Q: What does rev-vdW-DF2 give for the band of the Si-H stretch of SiH bonded to Ge and two Si (one mode per cell) at the reacting site after the step Br* + H* → HBr(g) (at two bonded surface atoms (Ge-Br and Ge-H)) on otherwise H-covered Si(110) (1.3 nm² cell) (remark: the product may have lower forms)?
A: The harm. freq. is 2048 1/cm.

Q: What does r²SCAN ΔSCF give for a Ga atom (neighbours O at 1.82, 1.88 and 1.94 Å; H at 1.51 Å; nearest metal Zn at 2.76 Å; 1.51 Å from the defect) at an O vacancy holding two H (charge 0; as two H on metals; the missing O was bonded to 1 In and 2 Ga; nearest metals Ga at 2.1 Å, In at 2.1 Å, Ga at 2.4 Å, Ga at 3.2 Å and In at 3.7 Å) in a-InGaZnO (In:Ga:Zn = 3:2:1) (remark: not checked against measurements; a learned potential made the glass)?
A: The Ga 2p chemical shift in binding energy, referenced to the average of all Ga sites in the defect-free film is -0.01 eV.

Q: What does RPBE//rev-vdW-DF2 give for SiH$_2$Br* dissociation into SiH$_2$* + Br* on ScSi(010) (Sc/Si termination, c < a < b setting) (remark: not checked against measurements; a bond is so stretched that an adsorbate may be little more than its pieces)?
A: The reaction energy E$_{rxn}$, non-interacting separate adsorbates is -0.83 eV.

Task: estimate the TASK on r²SCAN+rVV10 geometries result for the short-circuited TiN(111)/Pca2_1-Hf$_{0.5}$Zr$_{0.5}$O$_2$(001)/TiN(111) heterostructure with each electrode terminated by its Ti plane (8 cation planes thick, ordered alloy, at +1% biaxial strain, rock-salt TiN strained to fit the film, abrupt single-domain model, polarization counted from cubic fluorite) (remark: the same calculation in r2SCAN+rVV10 missed its lab check; includes any change in the interface's bonding).
Answer: switching-induced shift of the electron injection barrier (P away from minus toward the electrode) 0.22 eV

Task: estimate the HSE06 result for interstitial Ag near the interface of amorphous HfO2 on amorphous InGaZn4O7 (3.7 Å into the amorphous InGaZn4O7 from interface 2, bonded to 4 O at charge +5, bonded to 3 O + 3 Zn at charge +1) (remark: one site in one model; a metastable level; the glass itself may hold the carrier; includes a wider rearrangement of the stack; involves a charge at which the stack's own anions bond to each other; the defect moves or rebonds away from this site; not converged with the cell's size; its depth differs with its charge).
Answer: +5/+4 CTL referenced to the VBM of amorphous InGaZn$_4$O$_7$ 0.88 eV, CTL (+5/+4) depth below the a-InGaZn$_4$O$_7$ CBM 1.59 eV, +5/+4 CTL referenced to the VBM of amorphous HfO$_2$ 0.91 eV and CTL (+5/+4) depth below the a-HfO$_2$ CBM 4.64 eV

Q: What does r²SCAN+rVV10 give for the band of the Ge-Cl stretch of Cl bonded to Ge (one mode per cell) at the reacting site before the step MoO2Cl* → MoO2* + Cl* (earlier: MoO2Cl2 dissociates at its bond to Cl) on pristine Ge(100) in the p(2×2) asymmetric-dimer structure (slab model with a cell area of 1.3 nm²)?
A: The harm. freq. is 377 1/cm.

Task: estimate the harmonic transition-state theory on optB88-vdW//rev-vdW-DF2 result for the reaction SiBr2CH3* → SiBrCH3* + Br* on Mo/Si-terminated tetragonal MoSi2(110) (remark: the same calculation in rev-vdW-DF2 missed its lab check on barriers; no saddle, and the path may rise further).
Answer: log10(k$_f$/s⁻¹) at 200 °C 11.7, log10(k$_f$/s⁻¹) at 300 °C 11.9, log10(k$_f$/s⁻¹) at 400 °C 12.1 and log10 of the backward rate constant in site⁻¹ s⁻¹ at 300 °C and unit coverages 12.3

Task: estimate the RPBE result for an O dangling bond backed by one Hf near the amorphous HfO$_2$/monolayer WS$_2$ interface (1.4 Å into the amorphous HfO2 from interface 1, total charge 0, reaction: O-H → bare O + H on a nearby anion) (remark: one path at one site in one model; the end is hardly a minimum; not checked against measurements).
Answer: barrier height for the reverse reaction 0.00 eV and total-energy change from initial to final state 0.73 eV

Task: estimate the r²SCAN+rVV10 result for SiHMe3 adsorbed on bare β-Si3N4(0001) (coverage 0.67 per nm², reacted: split into SiC2H7 (on N and Si) and CH3 (on Si), 1 Si-C bond opened) (remark: not checked against measurements; the surface is metastable, as it has a lower form; other products may be lower).
Answer: reactive adsorption energy from the gas (negative if exothermic) -4.33 eV

Q: What does transition-state theory on r²SCAN+rVV10 give for the etch step (*O)SiF3 + CH3F(g) → *OCH3 + SiF4(g) (CH3F breaking the last Si-O back bond; once the site has reacted with 1 HF) on SiO$_2$(0001) (α-quartz, 9.7 geminal SiOH/nm²) (lateral cell size: 1.44 nm²) (remark: this method missed its lab check on barriers; other bonds change too)?
A: The log10 reaction rate (s⁻¹ per free site, from gas, 1 Torr, 25 °C) is -58.7, the log10 reaction rate (s⁻¹ per free site, from gas, 1 Torr, 250 °C) is -33.1, the log10 reaction rate (s⁻¹ per free site, from gas, 1 Torr, 600 °C) is -19.2, the log base 10 of the per-second reaction rate constant of the adsorbed species at 25 °C is -55.9, the log base 10 of the per-second reaction rate constant of the adsorbed species at 250 °C is -27.6 and the log base 10 of the per-second reaction rate constant of the adsorbed species at 600 °C is -12.6.

Q: What does TASK on r²SCAN geometries give for anatase TiO$_2$ (I41/amd) doped with H on 3.12% of the O sites (1.8×10²¹ cm⁻³) (neutral dopants arranged periodically, fixed undoped r2SCAN cell, without spin-orbit interaction) (remark: the same calculation in HSE06 missed its lab check)?
A: The calculated energy gap change of the dopant-free host with an equal number of excess electrons in a homogeneous neutralizing background is 0.104 eV, the optical effective mass of the undoped host with the same number of electrons added in a jellium background is 1.13 mₑ and the bare plasma frequency ω$_p$ of the dopant-free host with equally many electrons in jellium is 1.50 eV.

Task: estimate the r²SCAN+rVV10 with HSE06 band edges result for the Au$_{\mathrm{i}}$ defect in 1T-hafnium(IV) sulfide (remark: a lower state may be missing; a further charge may be stable).
Answer: most positive stable charge 3 e and lowest stable charge state 0.00 e

Q: What does ωB97X-D3(BJ) give for the gas-phase insertion NbH3Cp2 + SiF2 → NbH2(SiHF2)Cp2?
A: The 298 K reaction entropy at 1 bar is -177.1 J/(mol K) and the ΔZPE of reaction is 12.0 kJ/mol.

Q: What does rev-vdW-DF2 give for CO/θ-CuAl$_2$(101) (Al/Cu-terminated) (periodic surface cell of 1.41 square nanometres) (remark: the surface itself rearranges; at best metastable in rev-vdW-DF2)?
A: The Φ at 14.9 adsorbates per nm² is 4.76 eV and the mean net charge per adsorbate from Bader analysis, coverage 14.9 per nm² is -1.02 e.

Q: What does transition-state theory with Eckart tunneling on CCSD(T)//ωB97X-D3(BJ) give for the vapor-phase ligand metathesis of TaH$_3$F$_2$ with SiH$_4$ giving TaH$_4$F and SiH$_3$F (remark: not checked against measurements; its basis overbinds saddles with such heavy atoms, so the barrier is probably too low)?
A: The log10 k at 100 °C (high-pressure limit, k in cm³ molecule⁻¹ s⁻¹) is -27.7, the log10 k at 200 °C (high-pressure limit, k in cm³ molecule⁻¹ s⁻¹) is -24.7, the log10 k at 300 °C (high-pressure limit, k in cm³ molecule⁻¹ s⁻¹) is -22.8 and the log10 k at 400 °C (high-pressure limit, k in cm³ molecule⁻¹ s⁻¹) is -21.4.

Q: What does HSE06 (partly with r²SCAN force constants) + T-matrix and Boltzmann transport give for the As$_{\mathrm{Zn}}$ defect in zinc telluride (q = +1, without phonon-carrier scattering) (remark: the same calculation in r2SCAN missed its lab check on dopants that give free carriers; the defect's scattering is probably a little low; from a small supercell, whose images affect the defect strongly)?
A: The phononic thermal conductivity at 300 K with 1 × 10¹⁷ defects per cubic centimeter is 17.9 W/(m K), the lattice thermal conductivity κ$_L$ (300 K, 1e18 defects/cm³) is 17.3 W/(m K), the lattice thermal conductivity at 300 K for a defect concentration of 1 × 10¹⁹ cm⁻³ is 14.2 W/(m K), the lattice thermal conductivity (LTC) with 1 × 10^20 defects/cm^3 at T = 300 K is 8.18 W/(m K) and the lattice thermal conductivity at 300 K for a defect concentration of 1 × 10²¹ cm⁻³ is 3.17 W/(m K).

Task: estimate the LAK on r²SCAN geometries result for an O atom (bonded to 3 In and 1 Zn; 3.67 Å from the defect) at an O vacancy holding one H (charge +1; as H on metal; the missing O was bonded to 3 In; nearest metals In at 1.9 Å, In at 2.0 Å, In at 2.1 Å, Zn at 3.5 Å and In at 3.5 Å) in a-InZnO (In:Zn = 5:1) (remark: such values missed their lab check; a learned potential made the glass).
Answer: NQCC C_Q for ¹⁷O 1.98 MHz

Task: estimate the ωB97M-V//ωB97X-D3(BJ) result for the reactant complex of the gas-phase protolysis TaH3Cp2 + HCOOH → TaH3(HCOO)Cp + CpH (S = 0) (remark: not checked against measurements).
Answer: enthalpy relative to the separated reactants at 298 K -38.5 kJ/mol

Q: What does HSE06 on r²SCAN geometries give for a Ga atom (bonded to 4 O at 1.81 to 1.87 Å) (the 4th highest in coupling of 4 such) in a-GaZnO (Ga:Zn = 2:1) (pristine, quenched model 6) (remark: such values missed their lab check; a learned potential made the glass)?
A: The ⁷¹Ga quadrupole coupling C_Q (eQV_zz/h) is -15.4 MHz.

Task: estimate the ωB97M-V/SMD//B3LYP-D4 result for the reaction of the OH⁻ anion with Ti(OH)$_3$–OTi(OH)$_3$ (model compound for TiO$_2$) that cleaves the Ti–O linkage in water (2 extra explicit H2O, [etchant] = 1 M, hydrolysis pathway) (remark: this method missed its lab check; includes the metal's uptake of water; the metal may hold too few waters; forms with a further bridge, which can be much lower, were left out).
Answer: Gibbs free energy of the reactant complex relative to the separated reactants at 25 °C -52.8 kJ/mol, G(TS) − ΣG(isolated reactants) for Ti–O bond cleavage at 25 °C -15.7 kJ/mol and product-complex free energy at 25 °C, referenced to the free reactants -28.1 kJ/mol

Q: What does r²SCAN give for Cd on Ir's site in Ir [Fm-3m]?
A: The QTAIM atomic charge q(Cd) is 0.61 e, the magnetic moment on the Cd atom is 0 μ_B and the shortest Cd-Ir interatomic distance is 2.76 angstrom.

Q: What does r²SCAN on r²SCAN+rVV10 geometries give for Fe_Ti substitutional defect at the 180° DW on (110) in tetragonal PbTiO$_3$ (coherently strained on SrTiO$_3$, defect in the -1 charge state at (0.5, 0.5, 0.5) of the non-polar reference cell, areal defect density on the wall 1/91 Å⁻²) (remark: not checked against measurements; uncorrected for its images' field, which can attract the wall)?
A: The energy barrier for the domain wall to step through the defect in the easier direction is 0.156 eV, the E$_b$ (wall step through the defect, harder direction) is 0.156 eV, the maximum cumulative energy rise as the domain wall passes the defect, easier direction is 0.380 eV and the overall DW propagation barrier across the defect site (harder direction) is 0.380 eV.

Q: What does r²SCAN on HSE06 geometries give for the (Ca$_{\mathrm{Ga}}$–Vac$_{\mathrm{O}}$) defect complex in beta-gallium sesquioxide [No. 12] (charge state +2, S = 1/2, at the Ga site coordinated by 4 O (mean bond length 1.84 Å) and the O site coordinated by 3 Ga (mean bond length 1.91 Å), approximately C1 symmetry)?
A: The total spin-up minus spin-down population of the Ca atoms is 0.00 electrons, the total spin-up minus spin-down population of the Ga atoms is -0.02 electrons and the total spin-up minus spin-down population of the O atoms is 1.03 electrons.

Task: estimate the r²SCAN result for an added O atom (bonded to 1 Al at 1.70 Å and 1 Ti at 1.75 Å with an angle of 119°; 1.7 Å into the amorphous Al2O3 from the electrode's outer plane) at interstitial O (1.7 Å into the amorphous Al2O3 from the electrode's outer plane) in a stack of amorphous Al2O3 between TiN(001) electrodes with 5.2 more O per nm² (remark: one small model of the interface; the stack has a lower, rebuilt form; includes a wider rearrangement of the stack; atoms move off their sites).
Answer: ground-state QTAIM charge of O -1.30 e and electron gain on the core-hole atom in bands within about 1 eV of the Fermi level 0.00

Q: What does LAK on r²SCAN geometries give for an In atom (with a share of the trapped electrons; neighbours O at 2.11, 2.34, 2.43 and 2.64 Å; nearest metal In at 2.97 Å; 1.62 Å from the defect) at an O vacancy holding one H (charge -1; as H on metal; the missing O was bonded to 3 In and 1 Zn; nearest metals In at 1.6 Å, In at 2.0 Å, Zn at 2.1 Å, In at 2.7 Å and In at 3.4 Å) in a-InGaZnO (In:Ga:Zn = 5:1:3) (remark: such values missed their lab check, which had only other elements; a learned potential made the glass; it may ionize in a larger cell; metals trap two of the electrons, and in HSE06 such forms are almost never as stable as charge +1)?
A: The nuclear quadrupole interaction constant C_Q(¹¹⁵In) is -356 MHz and the electric-field-gradient (EFG) asymmetry η is 0.47.

Q: What does r²SCAN+rVV10//rev-vdW-DF2 give for the dissociation of adsorbed SiH$_3$CH$_3$ into adsorbed SiH$_2$CH$_3$ and H on PF$_3$-precovered Ni/Si-terminated NiSi(111) (2.6 PF$_3$/nm²) (periodic surface cell of 1.16 square nanometres) (remark: the same calculation in rev-vdW-DF2 missed its lab check on clean surfaces' barriers)?
A: The activation energy (E$_a$) relative to the adsorbed reactant state is 0.33 eV, the E$_a$,app (from the gas-phase reactant) is -0.10 eV and the transition-state energy relative to that on the clean surface, both referenced to the gas phase is 0.20 eV.

Q: What does PBEsol + non-self-consistent spin-orbit coupling on rescaled r²SCAN geometries give for a substrate-free layer, 1.2 nm thick, parallel to the (10$\bar{1}$0) plane of IrAl$_3$ [No. 194] (10-atomic-layer slab, Al termination on both surfaces, 300 K, current ∥ [1$\bar{2}$10]) (remark: not checked against measurements; partly reconstructed from the ideal cut)?
A: The ballistic conductance per unit width for a Fermi level shift of -0.2 eV is 5.17 G₀/nm, the ballistic conductance per unit width for a Fermi level shift of -0.1 eV is 5.10 G₀/nm, the ballistic conductance per unit width for a Fermi level shift of +0.1 eV is 5.25 G₀/nm and the ballistic conductance per unit width for a Fermi level shift of +0.2 eV is 5.29 G₀/nm.

Task: estimate the r²SCAN-D4/SMD//B3LYP-D4 result for the aqueous cleavage of the Si-C bond of SiH-CH2 at a corner of the cage Si4(CH2)6, whose other corners bear H (a cluster model of SiC) by water (associative reaction in pure water with 3 more waters included explicitly) (remark: this method missed its lab check; in ωB97M-V/SMD it lies below a neighboring minimum, so is no barrier from that side).
Answer: ΔG‡(TS1) relative to separated reactants (Si–O formation + 2 H transfers, 25 °C) 168.9 kJ/mol

Q: What does HSE06 ΔSCF on r²SCAN+rVV10 geometries give for a surface Ga atom (bonded to H and 3 N; 0.1 Å above the adsorbate-free surface's top heavy atom; one of 2 alike) beside reacted trisilylamine (split into H7NSi3 (on N) and 2 × H (on Ga)) on bare GaN(10-10) (coverage 1.01 per nm²) (remark: its lab check passed, but had no case like this; other products may be lower)?
A: The Ga 2p3/2 CLS relative to the substrate component is 0.35 eV.

Q: What does RPBE on r²SCAN+rVV10 geometries give for a short-circuited CoSi$_2$(001)/Hf$_{0.5}$Zr$_{0.5}$O$_2$(001)/CoSi$_2$(001) capacitor with a ferroelectric Pca2_1 film and Si-terminated electrodes (8 cation planes thick, ordered alloy, fluorite-type CoSi2 strained to fit the film, abrupt single-domain model, polarization counted from cubic fluorite, with 1/2 F added for each outermost cation at its top interface, polarized away from the top interface) (remark: the same calculation in HSE06 missed its lab check; the electrode is strained by up to 5.1%; an electrode reconstructed)?
A: The Schottky barrier for electrons Φ$_{Bn}$ (P away from the contact) is 1.37 eV, the Φ$_n$ (P pointing toward the interface) is 1.40 eV, the φ$_{Bp}$ at the interface where P points from the electrode into the film is 2.76 eV and the hole SBH at the interface on the head side of the polarization vector is 2.73 eV.

Q: What does RPBE//rev-vdW-DF2 give for CH$_3$NHCH/CoSi$_2$(110) with mixed Co/Si termination (remark: the same calculation in rev-vdW-DF2 missed its lab check)?
A: The ΔE$_f$ (vs. CH$_4$(g), NH$_3$(g), H$_2$(g)) is 2.49 eV.

Task: estimate the ωB97M-V//ωB97X-D3(BJ) result for the THF⁺ + MoO$_2$Cl$_2$ + 2 e⁻ channel of gas-phase electron-impact ionization of MoO$_2$Cl$_2$(thf) (thf: tetrahydrofuran) (remark: not checked against measurements).
Answer: 0 K thermochemical limit for the reaction 9.81 eV